RbMgPuTe$_3$ [P2$_1$/m]
functional: r2SCAN+rVV10
mean atoms-in-molecules (AIM) basin volume for Rb: 30.0 Å3
mean atoms-in-molecules (AIM) basin volume for Mg: 7.1 Å3
mean atoms-in-molecules (AIM) basin volume for Pu: 23.5 Å3
mean atoms-in-molecules (AIM) basin volume for Te: 52.9 Å3

ScGaS2 [P63/mmc]
functional: r2SCAN
dE_g/dP: -123 meV/GPa
calculated band-gap deformation potential dE_g/d ln V: 6.27 eV
calculated logarithmic volume derivative of the minimum direct bandgap: 4.16 eV
incompressibility K: 51.0 GPa

C$_5$H$_7$N$_3$O$_2$ [P$\bar{1}$]
functional: r2SCAN+rVV10
shortest C–H distance: 1.08 Å
shortest C–O distance: 1.22 Å
nearest-neighbour spacing d(N–N): 1.30 Å
shortest C–N distance: 1.34 Å

CaCoNi$_2$Ga$_4$ [R$\bar{3}$m]
functional: r2SCAN
second-order elastic constant C$_{11}$: 208 GPa
second-order elastic constant C$_{12}$: 76.1 GPa
second-order elastic constant C$_{13}$: 38.1 GPa
second-order elastic constant C$_{33}$: 127 GPa
second-order elastic constant C$_{44}$: 46.9 GPa
second-order elastic constant C$_{14}$: -25.8 GPa

BaHo2S4 [Pnma]
functional: r2SCAN+rVV10
barium 5p occupation number per atom: 6.0
occupied Ba 5p band center relative to the valence band maximum: -11.93 eV
holmium 5d occupation number per atom: 1.8
sulfur 3p occupation number per atom: 4.9
occupied S 3p band center relative to the valence band maximum: -1.74 eV

SrAl2SiS6 [C2/c]
functional: r2SCAN+rVV10 shifted to the HSE06 gap
refractive index at 589 nm for light polarized along b: 2.11
refractive index approximately perpendicular to (001) at a wavelength of 589 nm: 2.16
real part of the refractive index at 589 nm with the electric field 5° off the a axis: 2.18

Li$_4$ZnCl$_6$ [Cc]
functional: r2SCAN
conduction-band effective mass: 0.50 m₀

SrZnFe(PO$_4$)$_2$ [P$\bar{1}$]
functional: r2SCAN+U
conduction-band effective mass: 0.87 m₀

Na2CaHfS4 [P2/m]
functional: r2SCAN
mean atoms-in-molecules (AIM) basin volume for Na: 9.3 Å3
mean atoms-in-molecules (AIM) basin volume for Ca: 12.7 Å3
mean atoms-in-molecules (AIM) basin volume for Hf: 12.6 Å3
mean atoms-in-molecules (AIM) basin volume for S: 32.0 Å3

Sr$_2$Pd$_3$Pt [R$\bar{3}$m]
functional: r2SCAN
shear modulus G: 38.3 GPa
tensile modulus: 102 GPa
Poisson's ratio: 0.33
density ρ: 9.49 g/cm³
incompressibility K: 100 GPa
universal anisotropy index A^U: 0.22

Hf$_2$FeAl$_3$ [R$\bar{3}$m]
functional: r2SCAN
plasma frequency: 3.90 eV
rms Fermi velocity ⟨v_F²⟩^(1/2): 3.83 ×10⁵ m/s
ρ·λ: 13.2 ×10⁻¹⁶ Ω m²
minimum plasma frequency: 3.50 eV
largest intraband plasma frequency: 4.58 eV
resistivity × MFP along the best axis: 9.56 ×10⁻¹⁶ Ω m²

Y$_2$Au$_2$Pb [P4$_2$/mnm]
functional: r2SCAN
colour parameter L*: 84
CIELAB a*: -1
CIELAB yellow-blue coordinate b*: 6
chroma in the CIE L*a*b* colour space: 6

La2PdSn3 [Pmm2]
functional: r2SCAN
ratio of absorption cross-section to particle volume for a small sphere suspended in water at wavelengths of 400 to 700 nm: 16 μm²/μm³
ratio of absorption cross-section to particle volume for a small sphere suspended in water at wavelengths of 700 to 1350 nm: 5.1 μm²/μm³

Mn$_2$SnF$_8$ [C2/m]
functional: r2SCAN with spin–orbit coupling
MAE/V: 0.080 MJ/m³
E$_{MCA}$: 0.035 meV per magnetic atom

MnPS$_4$ [P$\bar{1}$]
functional: r2SCAN+rVV10
maximum integrated spin magnetization within an atomic sphere: 3.60 μ_B

Rb3DyTm2Te6 [C2/m]
functional: r2SCAN+rVV10
a-axis electron effective mass: 0.41 m₀
effective electron mass in the b direction: 0.41 m₀
out-of-plane (⊥ ab) electron effective mass m*: 0.71 m₀

PdAg [Pmmn]
functional: r2SCAN
cell volume per atom: 16.0 Å³/atom

AgI$_2$Cl$_4$ [Imm2]
functional: r2SCAN+rVV10
magnetic moment: 0.02 μB/atom

ScHfTi2Sb2 [I4mm]
functional: r2SCAN
second-order elastic constant C$_{11}$: 144 GPa
second-order elastic constant C$_{12}$: 87.1 GPa
second-order elastic constant C$_{13}$: 80.4 GPa
second-order elastic constant C$_{33}$: 199 GPa
second-order elastic constant C$_{44}$: 49.1 GPa
second-order elastic constant C$_{66}$: 111 GPa

KAsTeO6 [P312]
functional: r2SCAN
potassium 3p occupation number per atom: 6.0
occupied K 3p band center relative to the valence band maximum: -9.91 eV
arsenic 4s occupation number per atom: 0.7
occupied As 4s band center relative to the valence band maximum: -8.98 eV
arsenic 4p occupation number per atom: 1.2
occupied As 4p band center relative to the valence band maximum: -4.73 eV

Ta4AlB [P4/mcc]
functional: r2SCAN
tantalum 5d density of states at the Fermi energy per eV per tantalum atom: 0.57
aluminum 3p density of states at the Fermi energy per eV per aluminum atom: 0.12
boron 2p density of states at the Fermi energy per eV per boron atom: 0.097

SrPd$_6$Cu$_6$ [Immm]
functional: r2SCAN
N(E$_F$): 0.30 per eV per atom

Ca$_2$YZn$_3$ [P4/mmm]
functional: r2SCAN
colour parameter L*: 76
CIELAB a*: 0.00
CIELAB yellow-blue coordinate b*: -1
chroma in the CIE L*a*b* colour space: 1

Sr$_2$Ag$_6$ZnIn [C2/m]
functional: r2SCAN
enthalpy of formation: -0.16 eV atom⁻¹

TaNiS$_5$ [Cmcm]
functional: r2SCAN+rVV10
second-order elastic constant C$_{11}$: 173 GPa
second-order elastic constant C$_{12}$: 14.7 GPa
second-order elastic constant C$_{13}$: 36.0 GPa
second-order elastic constant C$_{22}$: 38.2 GPa
second-order elastic constant C$_{23}$: 19.1 GPa
second-order elastic constant C$_{33}$: 178 GPa

Y2Ag7Al3 [P2/m]
functional: r2SCAN
mean atoms-in-molecules (AIM) basin volume for Y: 17.2 Å3
mean atoms-in-molecules (AIM) basin volume for Ag: 22.0 Å3
mean atoms-in-molecules (AIM) basin volume for Al: 14.2 Å3

BaGeMoO$_5$ [C2/c]
functional: r2SCAN+U
electron effective mass m$_e$* along the c direction: 0.27 m₀
electron effective mass perpendicular to the bc plane: 30 m₀

CaDyReH$_6$ [F$\bar{4}$3m]
functional: r2SCAN
cell volume per atom: 10.2 Å³/atom

Cr$_3$TeO$_8$ [P6$_3$mc]
functional: HSE06
calculated smallest direct band-gap energy E$_g$,dir: 1.56 eV
calculated energy gap including spin-orbit interaction: 1.39 eV

DyNiGe$_2$ [Immm]
functional: r2SCAN
enthalpy of formation: -0.74 eV atom⁻¹

MgNb$_4$Ir$_5$ [P4/mmm]
functional: r2SCAN
absorptive part ε$_2$ of the interband dielectric function averaged from 800 to 2500 nm: 23

Hf8C4N [R-3m]
functional: r2SCAN
interband part of Im ε(ω) at a photon energy of 0.5 eV: 68
interband part of Im ε(ω) at a photon energy of 0.75 eV: 37
interband part of Im ε(ω) at a photon energy of 1 eV: 22
interband part of Im ε(ω) at a photon energy of 1.25 eV: 17
interband part of Im ε(ω) at a photon energy of 1.5 eV: 15
interband part of Im ε(ω) at a photon energy of 2 eV: 15